{"compound": "La₂Y₅Hf₆N₁₅(010) slab", "space_group": "Cm", "method": "r2SCAN", "surface energy per unit area [J m⁻²]": 2.14}
{"compound": "CaPdZnSi₂(112) slab", "space_group": "I4̄m2", "method": "r2SCAN", "surface energy per unit area [J m⁻²]": 1.14}